First-principles data

Mg2Pd5Cd (Pbam)
functional: r²SCAN
net magnetic moment: 0.00 μB per atom

Hf2TiO6 (P42/mnm)
functional: HSE06
net magnetic moment: 0.00 μB per atom

CuHg12Cd11O24 (C2/m), (010)-oriented surface
functional: r²SCAN
surface energy: 0.72 J/m²

Ca3IrO6 (R-3)
functional: r²SCAN
calculated band gap: 1.04 eV

Cu2MgIn2S5 (I-42d)
functional: r²SCAN
density: 4.20 g/cm³
energy above competing phases: 12 meV/atom
cohesive energy: 3.73 eV/atom

GaZr4N3 (P6_3/mmc), (10-10)-oriented surface
functional: r²SCAN
work function: 3.02 eV

SrAgIn4 (Cmcm), (112)-oriented surface
functional: r2SCAN+rVV10
work function: 3.89 eV

TiSn2O6 (P4_2/mnm)
functional: the study of doping limits (r2SCAN, against HSE06's band edges)
n-type doping limit below the conduction-band bottom: -0.54 eV
p-type doping limit above the valence-band top: 1.03 eV
lower doping limit: -0.54 eV

Mg5Al7O16 (P2/m)
functional: r2SCAN+rVV10
remark: the magnetic order is undecided
net magnetic moment: 0.04 μB per atom

NdFe4B4 (P4_2/n)
functional: r²SCAN
remark: 4f levels left out
calculated band gap: 0.00 eV

AuBe2 (Fd-3m)
functional: r2SCAN+rVV10
shear modulus: 87 GPa
Young's modulus: 221 GPa

Nb6RhAu (Pm-3), (100)-oriented surface
functional: r²SCAN
surface energy: 2.47 J/m²

Zr4Ru2In5 (P2/m), (10-1)-oriented surface
functional: r²SCAN
work function: 4.51 eV

Fe4Al3Si (I4/mmm)
functional: r²SCAN
calculated band gap: 0.00 eV

Zn26GaS27 (F-43m)
functional: GGA-PBEsol
net magnetic moment: 0.00 μB per atom

ScHfN (P3m1), (0001)-oriented surface
functional: r²SCAN
surface energy: 1.67 J/m²